HSE06 on r2SCAN geometries run on amorphous InGaZnO_x (In/Ga/Zn molar ratio 3/1/2), O atom (bonded to 2 In and 1 Ga; 3.25 Å from the defect) at interstitial H (charge +1; as a hydroxyl; nearest metals Zn at 2.4 Å, In at 2.5 Å, Ga at 2.6 Å, Ga at 2.9 Å and In at 2.9 Å) (remark: such values missed their lab check; a learned potential made the glass; includes a lasting rearrangement of the glass) finished: ¹⁷O quadrupolar coupling constant C_Q = 5.11 MHz
HSE06 on r2SCAN geometries run on amorphous-phase InGaZnO4, H atom (of a hydroxyl; nearest O at 0.992 and 1.68 Å; its O has Zn at 2.04 Å (which has 4 O), In at 2.10 Å (4 O)) at interstitial H (charge -1; as a hydroxyl; nearest metals Zn at 2.6 Å, Ga at 2.7 Å, In at 2.7 Å, Zn at 2.8 Å and Ga at 2.8 Å) (remark: such values missed their lab check, which had only other elements; a learned potential made the glass; metals trap two of the electrons, and in HSE06 such forms are almost never as stable as charge +1) finished: ²H quadrupole coupling constant C_Q = 0.210 MHz, electric field gradient asymmetry parameter = 0.06
HSE06 run on cubic yttrium oxide, tin incorporated on the yttrium sublattice, in its lowest form at each charge (remark: not checked against measurements) finished: lowest of the three principal elastic dipole components, charge +1, Fermi level pinned to the VBM (positive = lattice dilation) = -8.3 eV, middle eigenvalue of the elastic dipole tensor, charge state +1, EF at the valence band maximum (positive for lattice expansion) = -8.3 eV, largest principal value of the elastic dipole tensor in charge state +1 with the Fermi level at the VBM (positive for lattice expansion) = -5.9 eV
r2SCAN+rVV10 run on TiF4 on amorphous SiO2 with 4.1 OH/nm², coverage 0.69 per nm², intact (remark: this method missed its lab check; one small patch, and a learned potential made the glass; the surface is metastable, as it has a lower form) finished: ΔE_ads (negative means binding) = -1.15 eV
r2SCAN on r2SCAN+rVV10 geometries run on (-111)-oriented monoclinic HfO2 after surface hydroxylation (2.3 × 10¹⁴ terminal and 2.3 × 10¹⁴ bridging OH groups/cm²), Zr atom (in Cl3Zr; bonded to 3 Cl, and to 3 O of the surface) of reacted ZrCl4 (split into Cl3Zr (on Hf and O) and Cl (on Hf)), coverage 0.76 per nm² (remark: other products may be lower) finished: Q_Bader of Zr (ground state) = 2.50 e, Zr Bader charge (core-hole state, incl. hole charge) = 2.47 e, Bader electrons gained by the adsorbate upon core-hole creation (overestimates the charge transfer) = 0.51
rev-vdW-DF2 run on the reaction SiH3OC(CH3)(CHC(CH3)(O))* → SiH2OC(CH3)(CHC(CH3)(O))* + H* on Ni(111) (remark: not checked against measurements; a lower, chelated state may have been missed) finished: ΔE_rxn (species adsorbed separately) = -2.36 eV
ωB97X-D3(BJ) run on gas-phase reaction between PtCl2(CO)2 and SiH2 yielding the insertion product Pt(SiH2Cl)Cl(CO)2 finished: reacting Pt-Cl bond length in reactant 1 = 2.28 Å, MBO(Pt–Cl) for the reacting bond in the first reactant = 0.81, Pt partial charge in the first reactant (Hirshfeld scheme) = 0.33 e
PBEsol ΔSCF on r2SCAN+rVV10 geometries run on Ru(0001)-(2×2) with 0.25 ML of O in hcp sites, C atom (in C9H9O3Ru; bonded to 2 H, C and Ru; C-C 1.42 Å, C-Ru 2.25 Å) of the adsorbed product of the step Ru(dmbd)(CO)3 → C9H9O3Ru* + H* (Ru(dmbd)(CO)3 dissociates at a C-H bond of one of the diene's methyls; dmbd = 2,3-dimethylbutadiene), coverage 0.99 per nm² (remark: its lab check passed, but had no case like this; the product may have lower forms) finished: C 1s binding energy (referenced to the Fermi level, calibrated to one measured line) = 284.46 eV
ωB97M-V//ωB97X-D3(BJ) run on gaseous SiF2(OSiMe3), name: difluoro(trimethylsiloxo)silicon finished: Si 3s contribution to the hole orbital after ionisation without geometry relaxation = 35 %, Si 3p contribution to the hole orbital after ionisation without geometry relaxation = 31 %, F 2p contribution to the hole orbital after ionisation without geometry relaxation = 14 %, O 2p contribution to the hole orbital after ionisation without geometry relaxation = 11 %, residual weight of the vertically ionized orbital after projecting out the occupied free-atom shells = 6 %, r.m.s. radius of the orbital that loses an electron on vertical ionisation = 1.6 Å
CCSD(T) with measured sublimation enthalpies run on reaction Ir(EtCp)(chd)(g) + 13/2 N2H4(g) → Ir(s) + 13 HCN(g) + 15 H2(g), chd: 1,3-cyclohexadiene finished: 298 K reaction enthalpy = 9.27 eV
r2SCAN run on amorphous InGaZnO_x (In/Ga/Zn molar ratio 3/2/1), O atom (bonded to 1 In and 2 Ga at 1.88 to 2.11 Å), defect-free, quenched sample 2 (remark: such values missed their lab check; a learned potential made the glass) finished: ¹⁷O quadrupolar coupling constant C_Q = 4.41 MHz, electric field gradient asymmetry parameter = 0.20
HSE06 run on wurtzite GaN with Li on 12.5% of the cation sites and Nb on 12.5% of the cation sites, stress-free, one quasi-random Ga36Li6Nb6N48 cell, single domain (remark: not checked against measurements) finished: elastic stiffness C11 = 280 GPa, elastic stiffness C12 = 123 GPa, elastic stiffness C13 = 85 GPa, elastic stiffness C33 = 217 GPa, elastic stiffness C44 = 82 GPa
r2SCAN run on amorphous InGaZnO_x (In/Ga/Zn molar ratio 2/3/1), O atom (bonded to 3 Ga; 2.18 Å from the defect) at interstitial H (charge -1; as a hydroxyl; nearest metals Ga at 2.3 Å, Ga at 2.4 Å, Ga at 2.5 Å, In at 2.5 Å and In at 2.8 Å) (remark: such values missed their lab check; a learned potential made the glass; it may ionize in a larger cell; metals trap two of the electrons, and in HSE06 such forms are almost never as stable as charge +1) finished: ¹⁷O quadrupolar coupling constant C_Q = 5.01 MHz, electric field gradient asymmetry parameter = 0.32
PBE0-D3(BJ)//ωB97X-D3(BJ) run on gas-phase DEA reaction RuOF2 + e⁻ → RuF2 + O⁻ (remark: not checked against measurements) finished: thermodynamic threshold energy at 0 K = 2.55 eV
PBEsol run on a 5-atom Mg cluster on bare α-Al2O3(0001), unreacted with the surface (remark: the same calculation in r2SCAN+rVV10 missed its lab check) finished: energy of the heaped or upright form less the flat-lying form = 0.42 eV
ωB97M-V/C-PCM//B3LYP-D4 run on aqueous oxidation of the Si-Si bond of Si(GeH3)2(OH)-SiH3 (a cluster model of SiGe) by peracetic acid, 3 further explicit waters, etchant at 1 mol/L, an alternative to the lowest path found, multistep oxidation (remark: this method missed its lab check) finished: Gibbs free energy barrier at 25 °C (largest rise from the reactants or any preceding minimum) = 95.5 kJ mol⁻¹